DFT (r2SCAN) gives AlAg₂Ca₂ (Immm) a reflectance (450 nm) of 68 %, a reflectance (550 nm) of 74 %, a reflectance (633 nm) of 74 % and a reflectance (650 nm) of 74 %.
DFT (r2SCAN) predicts that Ga₂Rh₂Mg (P4/mbm) has a reflectance (450 nm) of 46 %, a reflectance (550 nm) of 49 %, a reflectance (633 nm) of 52 % and a reflectance (650 nm) of 53 %.
DFT (r2SCAN) predicts that Zn₂IrSr (R3m) has a reflectance (450 nm) of 56 %, a reflectance (550 nm) of 54 %, a reflectance (633 nm) of 58 % and a reflectance (650 nm) of 58 %.
DFT (r2SCAN) gives Ga₂Ni₄Ti₃ (P-3m1) a reflectance (450 nm) of 53 %, a reflectance (550 nm) of 50 %, a reflectance (633 nm) of 46 % and a reflectance (650 nm) of 46 %.